formula & case & method & remark & shortest adsorbate–surface F–Ta distance [Å] & shortest adsorbate–surface C–N distance [Å] & maximum adsorption-induced C–F bond length change [Å] \\
\hline
CF3/cubic TaN(100) adsorption system (bare surface, distorted) & non-dissociative adsorption, θ = 0.65 nm⁻² & r²SCAN+rVV10 & the thin slab distorts; the surface is metastable, as it has a lower form; at best metastable, as a reacted form is lower in r2SCAN+rVV10; a bond of the surface opens & 2.28 & 1.30 & 0.188 \\